Computed values

1. orthorhombic HfBa3F10 (space group Cmcm, No. 63), neutral F-site vacancy, at (0, 0.4, 0.04), Wyckoff 8f, μ_F at the F-rich limit: DFT (r2SCAN) ΔEf 6.42 eV
2. cubic SnZrBa2O6 (space group Fm-3m, No. 225), neutral O-site vacancy, under oxygen-rich conditions: DFT (r2SCAN) ΔEf 5.15 eV
3. orthorhombic C3H9F6N3O2V2 (space group P2221, No. 17), neutral C-site vacancy, Wyckoff position 2c at (0, 0.2, 0.25), C-rich limit: r²SCAN+U+rVV10 ΔEf 1.32 eV
4. orthorhombic Nb2B3 (space group Cmcm, No. 63), neutral B-site vacancy, Wyckoff position 4c at (0, 0.48, 0.25), B-rich limit: DFT (r2SCAN) ΔEf 0.84 eV